Calculated properties

At the PBEsol level, Ta substituting for Zr in HfZrN2 (P4/mmm) (under -0.8% of biaxial strain in the (001) plane, 1 in 8) shows a unit-cell edge length a of 3.173 Å, a lattice parameter c of 4.521 Å, an average distance from the dopant site to its 6 nearest neighbors of 2.220 Å and a volume change per atom of -0.419 %.

At the PBE level, Ga_Sn in SnZnLi2S4 (I-4) (substituted fraction x = 1/4) shows a unit-cell edge length a of 5.643 Å, a lattice parameter c of 10.85 Å, an average distance from the dopant site to its 4 nearest neighbors of 2.323 Å and a volume change per atom of -1.540 %.